Computed values

At the GFN1-xTB (tight binding) level, SiGe [Pmma] ((100) in-plane biaxial strain of +2.4%) shows a lowest zone-centre optic mode frequency (negative when imaginary) of 88.37 1/cm.